{"formula": "MnPt(CN)3", "sg": "C2/m", "xc": "r2SCAN meta-GGA", "formation energy from the elements [eV/atom]": 0.07}